DFT results

| Crystal | Space group | Functional | Electron effective mass [m_e] |
|---|---|---|---|
| ordered Mg0.5Zn0.5HfO3 | No. 146 | DFT (PBEsol) | 0.42 |